Hf2B2N (R-3m, #166) by r²SCAN => mean linear thermal expansion coefficient at 300 K within the full quasi-harmonic approximation (r2SCAN) 5.9 ×10⁻⁶ K⁻¹, degree of cancellation of the positive thermal expansivity contribution by negative-γ phonon modes at T = 300 K (r2SCAN meta-GGA) 0.00 %, lowest linear thermal expansion coefficient in any direction at 300 K (r2SCAN) 5.5 ×10⁻⁶ K⁻¹, r2SCAN linear thermal expansion coefficient (LTEC) along the direction of maximum expansion at 300 K 6.1 ×10⁻⁶ K⁻¹